DFT results

According to r²SCAN+rVV10 shifted to the HSE06 gap, monoclinic Na3SiTe3 (P21/c, no. 14) has a calculated E_onset − Eg of 0.12 eV, a direct absorption onset at α = 10 μm⁻¹ of 3.12 eV, an α at 589 nm (direct transitions only) of 0.00 per μm and a maximum theoretical PV efficiency for a 0.5-micrometer-thick absorber (direct absorption only) of 6.7 %. At the r²SCAN+rVV10 level, monoclinic InSeS (P21/c, no. 14) shows a bulk modulus of 36 GPa. At the r²SCAN+U+rVV10 level, triclinic TlAg2MoBr8 (P-1, no. 2) shows an average volume of thallium atoms by Bader partitioning of 20.0 Å3, an average volume of silver atoms by Bader partitioning of 19.9 Å3, an average volume of molybdenum atoms by Bader partitioning of 15.2 Å3 and an average volume of bromine atoms by Bader partitioning of 33.2 Å3. According to DFT (r2SCAN), rhombohedral Mg4Ag (R-3m, no. 166) has a Fermi-level density of states of 0.39 per eV per atom. At the DFT (r2SCAN) level, hexagonal AuTi3N2 (P63/mmc, no. 194) shows a CIE 1976 lightness of 80, an a* (CIELAB colour) of 1, a yellowness (b*) of -2 and a colour coordinate C* (CIELAB) of 3. At the DFT (r2SCAN) level, tetragonal Hf2Ru3In (P4/mmm, no. 123) shows an electron occupation of the 5d subshell per hafnium atom of 2.8, a centre of gravity of the occupied Hf 5d states with respect to the Fermi energy of -2.57 eV, an electron occupation of the 4d subshell per ruthenium atom of 7.4, a centre of gravity of the occupied Ru 4d states with respect to the Fermi energy of -2.09 eV, an electron occupation of the 5s subshell per indium atom of 1.0 and a centre of gravity of the occupied In 5s states with respect to the Fermi energy of -6.38 eV. According to DFT (r2SCAN), orthorhombic Co5Si (Cmmm, no. 65) has an Im ε_inter at ħω = 3 eV of 15 and an Im ε_inter at ħω = 5 eV of 6.0. According to DFT (r2SCAN), triclinic PdAu3Zn8 (P1, no. 1) has an electronic density of states N(EF) with SO coupling of 0.26 per eV per atom. According to DFT (r2SCAN), trigonal Ti10CuSn6 (P-31m, no. 162) has a mean atoms-in-molecules (AIM) charge on Ti of 1.08 e, a mean atoms-in-molecules (AIM) charge on Cu of -1.29 e and a mean atoms-in-molecules (AIM) charge on Sn of -1.59 e. According to DFT (r2SCAN), monoclinic Na5TlF6 (C2/m, no. 12) has a density-of-states mass of conduction electrons of 0.79 m_0, an effective density of states in the conduction band at 300 K of 1.8e+19 cm^-3, an energy separation to the next conduction band of 1.56 eV, an effective hole mass of 7.7 m_0, a density of states effective mass of holes of 8.4 m_0 and an effective density of states at the valence band edge at 300 K of 6.1e+20 cm^-3. According to DFT (r2SCAN), orthorhombic Nb3W2Mo (Cmmm, no. 65) has a calculated band gap of 0.0 eV. According to r²SCAN shifted to the HSE06 gap, trigonal NaIrTl2H6 (P-3m1, no. 164) has a RI at 589 nm (polarization ⊥ c) of 2.49 and a n (E ∥ c, λ = 589 nm) of 2.32.